When a C atom (in C8H25HfN4; bonded to 3 H and N; one of 8 alike) of reacted Hf(NMe2)4 (turned into C8H25HfN4 (with H from the slab, on Hf and O)) on amorphous HfO$_{2}$ bearing 6.7 OH groups per square nanometer (surface coverage 0.84 nm⁻²) is calculated with HSE06 ΔSCF on r²SCAN+rVV10 geometries (remark: not checked against measurements; one small patch, and a learned potential made the glass; other products may be lower), the C 1s core-level shift (CLS) vs. C bonded to 3 H and N in gas-phase TDMAH, averaged over 8 such atoms is -0.58 eV.
When a C atom (in C2H6Ga; bonded to 3 H and C) of the adsorbed product of the step O-GaEt2* → O-GaHEt* + CH2=CH2 (earlier: GaEt3 binds at O-H and loses Et as C2H6) on α-cristobalite SiO2(101) with 4.9 single silanols per nm² (coverage 0.61 per nm²) is calculated with PBEsol ΔSCF on r²SCAN+rVV10 geometries (remark: not checked against measurements; the product may have lower forms), the ΔBE(C 1s) vs. C bonded to 3 H and C in GaEt3(g) is -0.44 eV.
We ran PBEsol ΔSCF on r²SCAN+rVV10 geometries on a C atom (in C6H6N; bonded to H and 2 C; one of 5 alike) of the adsorbed product of the step OH* + aniline → NHPh* + H2O on α-Al$_{2}$O$_{3}$ (0001) (hydroxylated, bridging OH: 15.3 nm⁻²) (surface coverage 0.73 nm⁻²) (remark: not checked against measurements; the product may have lower forms) and found that its core-level C 1s binding-energy shift (relative to C bonded to H and 2 C in gaseous aniline, C-C 1.39 to 1.40 Å) is -1.56 eV.
When a C atom (bonded to H, 2 C and Ru; one of 7 alike) of intact adsorbed Ru(EtCp)2 on (2×2)-O/Ru(0001) (0.25 ML, hcp hollow) (surface coverage 0.99 nm⁻²) is calculated with RPBE ΔSCF on r²SCAN+rVV10 geometries (remark: not checked against measurements; the hole is probably overscreened in this small cell), the core-level C 1s binding-energy shift (relative to C bonded to H, 2 C and Ru in gaseous Ru(EtCp)2, a mean over 7 such atoms, after adding the adsorbate-free surface's work function) is 0.01 eV.
We ran HSE06 ΔSCF on r²SCAN+rVV10 geometries on a C atom (in C5H16NSi2; bonded to 3 H and Si; one of 5 alike) of reacted SiMe3(NHSiMe3) (split into C5H16NSi2 (on N and Si) and CH3 (on Si)) on bare (0001)-oriented β-Si$_{3}$N$_{4}$ surface (surface coverage 0.67 nm⁻²) (remark: not checked against measurements; the surface is metastable, as it has a lower form; other products may be lower) and found that its core-level C 1s binding-energy shift (relative to C bonded to 3 H and Si in gaseous SiMe3(NHSiMe3)) is 0.36 eV.
When a C atom (bonded to N and 3 C; one of 2 alike) of intact adsorbed SiH2(NHtBu)2 on clean ($\bar{1}$11)-oriented monoclinic ZrO$_{2}$ surface (surface coverage 0.75 nm⁻²) is calculated with r²SCAN ΔSCF on r²SCAN+rVV10 geometries (remark: not checked against measurements), the core-level C 1s binding-energy shift (relative to C bonded to N and 3 C in gaseous SiH2(NHtBu)2) is -0.38 eV, the initial-state part of the C 1s shift (relative to C bonded to N and 3 C in gaseous SiH2(NHtBu)2) is 0.70 eV and the final-state (screening) part of the C 1s shift (relative to C bonded to N and 3 C in gaseous SiH2(NHtBu)2) is -1.08 eV.
We ran PBEsol ΔSCF on r²SCAN+rVV10 geometries on a C atom (bonded to 3 H and O; one of 4 alike) of intact adsorbed Ti(OMe)4 on clean Ir(111) (surface coverage 0.98 nm⁻²) (remark: not checked against measurements) and found that its core-level C 1s binding-energy shift (relative to C bonded to 3 H and O in gaseous Ti(OMe)4, after adding the adsorbate-free surface's work function) is -0.38 eV.
When a C atom (in C5HF6O2; bonded to H and 2 C) of reacted hexafluoroacetylacetone (enol) (split into C5HF6O2 (on Ti) and H (on O)) on bare r-TiO$_{2}$(110) (rutile phase) (surface coverage 0.87 nm⁻²) is calculated with HSE06 ΔSCF on r²SCAN+rVV10 geometries (remark: not checked against measurements; other products may be lower), the C 1s binding energy shift vs. C bound to H and 2 C in gaseous hexafluoroacetylacetone is -1.31 eV.